Simulation summary

## Al7P2As3Bi2 [No. 160]
r²SCAN results
volume: 24.5 Å³/atom

## PbTi4C3 [No. 194]
r²SCAN results
volumetric mass density: 7.043 g/cm³
nearest-neighbor distance averaged over all atoms: 2.233 angstrom
length of lattice vector a: 3.150 angstrom
cell length c: 23.85 angstrom
average distance from the Pb site to its 12 nearest neighbors: 3.089 angstrom

## K2HfHF5 [Amm2], at 16 GPa
rSCAN results
E_onset (α = 10 μm⁻¹): 6.288 eV
reflectance (589 nm): 6.207 %
refractive index at 589 nm: 1.664
k (589 nm): 0.000
refractive index at 193 nm: 2.195
k (193 nm): 0.332

## HfPd2Ge2 [No. 139]
MS0 results
volume: 16.4 Å³/atom

## Nb2Se5 [No. 59]
r2SCAN+D3(BJ) results
volumetric mass density: 4.324 g/cm³
nearest-neighbor distance averaged over all atoms: 2.383 angstrom
length of lattice vector a: 4.712 angstrom
b: 15.23 angstrom
cell length c: 6.216 angstrom
average distance from the Nb site to its 5 nearest neighbors: 2.515 angstrom

## TaW3S5Te3 [P3m1], -2.25% biaxial strain in the (0001) plane
rev-vdW-DF2 results
volume: 20.1 Å³/atom

## ZnTi3 [No. 139]
r²SCAN results
mean density of states in a window of roughly ±0.2 eV centred on EF: 0.962 states/eV per atom
Fermi velocity averaged over the Fermi surface: 2.177 10⁵ m/s

## CdBr2, atomically thin sheet, uniaxial strain of +2% in the sheet plane, transverse to the shortest primitive vector
LDA results
remark: without LO-TO splitting
maximum zone-center phonon frequency (no LO-TO splitting): 186 cm^-1